formula; symmetry; theory; calculated onset above band gap [eV]; onset of direct absorption at 10 per μm [eV]; direct absorption at 589 nm [per μm]; efficiency of an ideal solar cell 0.5 μm thick by direct absorption [%]
Br8LiTc2; P1; r2SCAN+rVV10 shifted to the HSE06 gap; 0.00; 1.30; 1.9; 30.0